* non-crystalline InGaZnO4, O atom (bonded to 2 In, 1 Ga and 1 Zn; 3.06 Å from the defect) at an O vacancy (charge 0; the missing O was bonded to 1 In, 1 Ga and 2 Zn; nearest metals Ga at 1.5 Å, Zn at 1.7 Å, In at 2.3 Å, Zn at 2.6 Å and Zn at 3.3 Å): HSE06 on r²SCAN geometries (remark: such values missed their lab check; a learned potential made the glass) quadrupole coupling C_Q of ¹⁷O 2.84 MHz